* MnFeIrGe in Pmn21: r2SCAN 3d-projected electron count per Mn site in the occupied bands 5.7, occupied Mn 3d band center relative to the Fermi level -2.86 eV, 3d-projected electron count per Fe site in the occupied bands 6.9, occupied Fe 3d band center relative to the Fermi level -2.31 eV, 5d-projected electron count per Ir site in the occupied bands 8.2, occupied Ir 5d band center relative to the Fermi level -3.68 eV
* La3Ni6Zn5 in Immm: r2SCAN 5d-projected electron count per La site in the occupied bands 2.8, occupied La 5d band center relative to the Fermi level -2.56 eV, 4f-projected electron count per La site in the occupied bands 0.2, occupied La 4f band center relative to the Fermi level -1.64 eV, 3d-projected electron count per Ni site in the occupied bands 8.9, occupied Ni 3d band center relative to the Fermi level -1.79 eV
* tetragonal Sc$_{2}$Mg$_{2}$AuCd$_{3}$ in No. 115: r2SCAN 3d-projected electron count per Sc site in the occupied bands 2.3, occupied Sc 3d band center relative to the Fermi level -1.62 eV, 5d-projected electron count per Au site in the occupied bands 9.7, occupied Au 5d band center relative to the Fermi level -4.95 eV, 4d-projected electron count per Cd site in the occupied bands 9.9, occupied Cd 4d band center relative to the Fermi level -9.27 eV
* tetragonal Ca$_{2}$Cu$_{3}$AuSn$_{4}$ in No. 115: r2SCAN 3d-projected electron count per Cu site in the occupied bands 9.8, occupied Cu 3d band center relative to the Fermi level -3.28 eV, 5d-projected electron count per Au site in the occupied bands 9.7, occupied Au 5d band center relative to the Fermi level -5.18 eV, 5s-projected electron count per Sn site in the occupied bands 1.6, occupied Sn 5s band center relative to the Fermi level -7.52 eV
* C20H44N4NiO4P2S4 in P-1: r2SCAN+rVV10 3p-projected electron count per S site in the occupied bands 4.5, occupied S 3p band center relative to the valence band maximum -2.64 eV
* ErFe₆Ge₆ in P6/mmm, hexagonal: r2SCAN 4p-projected electron count per Ge site in the occupied bands 3.0, occupied Ge 4p band center relative to the Fermi level -4.10 eV
* CuS₃SnY in Pnma, orthorhombic: r2SCAN 3p-projected electron count per S site in the occupied bands 4.8, occupied S 3p band center relative to the valence band maximum -3.47 eV
* YIr2AlB in Cmcm: r2SCAN 4d-projected electron count per Y site in the occupied bands 2.0, occupied Y 4d band center relative to the Fermi level -2.77 eV, 5d-projected electron count per Ir site in the occupied bands 8.0, occupied Ir 5d band center relative to the Fermi level -3.25 eV, 3p-projected electron count per Al site in the occupied bands 2.2, occupied Al 3p band center relative to the Fermi level -3.38 eV
* Rb2TcBr2Cl4 in I4/mmm: r2SCAN+rVV10 3p-projected electron count per Cl site in the occupied bands 5.5, occupied Cl 3p band center relative to the valence band maximum -2.06 eV
* monoclinic Ni$_{19}$Si$_{12}$ in No. 5: r2SCAN 3d-projected electron count per Ni site in the occupied bands 8.9, occupied Ni 3d band center relative to the Fermi level -2.58 eV, 3p-projected electron count per Si site in the occupied bands 3.0, occupied Si 3p band center relative to the Fermi level -4.66 eV
* orthorhombic Sr$_{2}$CaTi$_{3}$O$_{9}$ in No. 42: r2SCAN 3d-projected electron count per Ti site in the occupied bands 2.0, occupied Ti 3d band center relative to the valence band maximum -3.27 eV, 2p-projected electron count per O site in the occupied bands 5.1, occupied O 2p band center relative to the valence band maximum -2.19 eV
* orthorhombic LuMn$_{2}$ in No. 63: r2SCAN 5d-projected electron count per Lu site in the occupied bands 2.5, occupied Lu 5d band center relative to the Fermi level -1.82 eV, 4f-projected electron count per Lu site in the occupied bands 14, occupied Lu 4f band center relative to the Fermi level -4.61 eV, 3d-projected electron count per Mn site in the occupied bands 5.6, occupied Mn 3d band center relative to the Fermi level -2.98 eV
* hexagonal Mg$_{4}$Pt$_{2}$InAl in No. 187: r2SCAN 3p-projected electron count per Al site in the occupied bands 2.9, occupied Al 3p band center relative to the Fermi level -2.87 eV
* orthorhombic Ti$_{2}$Fe$_{3}$Si$_{4}$ in No. 64: r2SCAN 3d-projected electron count per Ti site in the occupied bands 3.0, occupied Ti 3d band center relative to the Fermi level -2.16 eV, 3d-projected electron count per Fe site in the occupied bands 7.0, occupied Fe 3d band center relative to the Fermi level -2.38 eV, 3p-projected electron count per Si site in the occupied bands 3.0, occupied Si 3p band center relative to the Fermi level -4.45 eV
* orthorhombic LaAu$_{2}$Sb in No. 59: r2SCAN 5s-projected electron count per Sb site in the occupied bands 1.7, occupied Sb 5s band center relative to the Fermi level -9.70 eV, 5p-projected electron count per Sb site in the occupied bands 3.6, occupied Sb 5p band center relative to the Fermi level -3.47 eV
* monoclinic CuFeAsO$_{6}$ in No. 15: r2SCAN+U 4p-projected electron count per As site in the occupied bands 1.1, occupied As 4p band center relative to the valence band maximum -5.54 eV, 2p-projected electron count per O site in the occupied bands 4.9, occupied O 2p band center relative to the valence band maximum -2.93 eV
* CaTa2O6 in Fm-3m: r2SCAN 5d-projected electron count per Ta site in the occupied bands 2.3, occupied Ta 5d band center relative to the valence band maximum -3.99 eV, 2p-projected electron count per O site in the occupied bands 5.0, occupied O 2p band center relative to the valence band maximum -2.51 eV
* rhombohedral La$_{2}$RhSe in No. 166: r2SCAN+rVV10 5d-projected electron count per La site in the occupied bands 1.9, occupied La 5d band center relative to the Fermi level -2.66 eV, 4f-projected electron count per La site in the occupied bands 0.2, occupied La 4f band center relative to the Fermi level -2.21 eV, 4d-projected electron count per Rh site in the occupied bands 8.4, occupied Rh 4d band center relative to the Fermi level -2.44 eV
* orthorhombic AgPdF$_{5}$ in No. 71: r2SCAN 4d-projected electron count per Ag site in the occupied bands 9.5, occupied Ag 4d band center relative to the Fermi level -1.78 eV, 4d-projected electron count per Pd site in the occupied bands 7.7, occupied Pd 4d band center relative to the Fermi level -3.35 eV, 2p-projected electron count per F site in the occupied bands 5.6, occupied F 2p band center relative to the Fermi level -3.79 eV
* tetragonal Pt$_{6}$SnBi in No. 123: r2SCAN 5d-projected electron count per Pt site in the occupied bands 9.1, occupied Pt 5d band center relative to the Fermi level -3.55 eV, 5s-projected electron count per Sn site in the occupied bands 1.4, occupied Sn 5s band center relative to the Fermi level -8.77 eV, 5p-projected electron count per Sn site in the occupied bands 2.4, occupied Sn 5p band center relative to the Fermi level -5.79 eV
* Fr2SeBr4Cl2 in I4/mmm: r2SCAN+rVV10 4p-projected electron count per Se site in the occupied bands 3.1, 4p-projected electron count per Br site in the occupied bands 5.4, occupied Br 4p band center relative to the valence band maximum -1.19 eV, 3p-projected electron count per Cl site in the occupied bands 5.4, occupied Cl 3p band center relative to the valence band maximum -1.77 eV
* triclinic C$_{6}$H$_{2}$N$_{2}$S$_{2}$ in No. 2: r2SCAN+rVV10 2p-projected electron count per C site in the occupied bands 2.6, occupied C 2p band center relative to the valence band maximum -5.63 eV, 1s-projected electron count per H site in the occupied bands 0.6, occupied H 1s band center relative to the valence band maximum -7.04 eV, 2p-projected electron count per N site in the occupied bands 3.5, occupied N 2p band center relative to the valence band maximum -3.78 eV
* KTl2PbCl5 in Cmc21: r2SCAN+rVV10 3p-projected electron count per K site in the occupied bands 6.0, occupied K 3p band center relative to the valence band maximum -12.13 eV, 6s-projected electron count per Tl site in the occupied bands 1.9, occupied Tl 6s band center relative to the valence band maximum -3.24 eV, 6p-projected electron count per Tl site in the occupied bands 0.7, 6s-projected electron count per Pb site in the occupied bands 2.0
* monoclinic Zr$_{3}$Pd$_{2}$Pt in No. 11: r2SCAN 4d-projected electron count per Zr site in the occupied bands 2.9, occupied Zr 4d band center relative to the Fermi level -2.47 eV, 4d-projected electron count per Pd site in the occupied bands 9.1, occupied Pd 4d band center relative to the Fermi level -4.00 eV, 5d-projected electron count per Pt site in the occupied bands 8.8, occupied Pt 5d band center relative to the Fermi level -4.22 eV
* rhombohedral Gd$_{3}$YO$_{6}$ in No. 148: r2SCAN 2p-projected electron count per O site in the occupied bands 4.9, occupied O 2p band center relative to the valence band maximum -1.40 eV
* La2MnAl3 in R-3m: r2SCAN 5d-projected electron count per La site in the occupied bands 2.4, occupied La 5d band center relative to the Fermi level -1.99 eV, 4f-projected electron count per La site in the occupied bands 0.2, occupied La 4f band center relative to the Fermi level -1.29 eV, 3d-projected electron count per Mn site in the occupied bands 5.4, occupied Mn 3d band center relative to the Fermi level -3.18 eV
* triclinic C$_{7}$H$_{14}$Cl$_{2}$N$_{6}$OS$_{2}$ in No. 2: r2SCAN+rVV10 2p-projected electron count per C site in the occupied bands 2.5, occupied C 2p band center relative to the valence band maximum -5.51 eV, 1s-projected electron count per H site in the occupied bands 0.6, occupied H 1s band center relative to the valence band maximum -6.94 eV, 2p-projected electron count per O site in the occupied bands 4.8, occupied O 2p band center relative to the valence band maximum -3.98 eV
* tetragonal La$_{2}$Ir$_{5}$P$_{2}$ in No. 123: r2SCAN 3p-projected electron count per P site in the occupied bands 3.4, occupied P 3p band center relative to the Fermi level -5.54 eV
* tetragonal Mg$_{2}$Pd$_{2}$AgZn$_{5}$ in No. 127: r2SCAN 4d-projected electron count per Pd site in the occupied bands 9.6, occupied Pd 4d band center relative to the Fermi level -3.67 eV, 4d-projected electron count per Ag site in the occupied bands 9.9, occupied Ag 4d band center relative to the Fermi level -5.29 eV, 3d-projected electron count per Zn site in the occupied bands 10, occupied Zn 3d band center relative to the Fermi level -7.69 eV
* AgSn2TeS3 in R-3m: r2SCAN+rVV10 4d-projected electron count per Ag site in the occupied bands 9.8, occupied Ag 4d band center relative to the valence band maximum -3.96 eV, 5s-projected electron count per Sn site in the occupied bands 1.4, occupied Sn 5s band center relative to the valence band maximum -7.48 eV, 5p-projected electron count per Sn site in the occupied bands 1.9, 5s-projected electron count per Te site in the occupied bands 1.8
* RbOsO3 in P63/mmc: r2SCAN 4p-projected electron count per Rb site in the occupied bands 6.0, occupied Rb 4p band center relative to the valence band maximum -9.99 eV, 5d-projected electron count per Os site in the occupied bands 5.4, occupied Os 5d band center relative to the valence band maximum -4.30 eV, 2p-projected electron count per O site in the occupied bands 4.9, occupied O 2p band center relative to the valence band maximum -3.76 eV
* La2Pd3Ge3 in Pmmn: r2SCAN 5d-projected electron count per La site in the occupied bands 2.0, occupied La 5d band center relative to the Fermi level -2.40 eV, 4f-projected electron count per La site in the occupied bands 0.2, occupied La 4f band center relative to the Fermi level -1.84 eV, 4d-projected electron count per Pd site in the occupied bands 9.2, occupied Pd 4d band center relative to the Fermi level -3.45 eV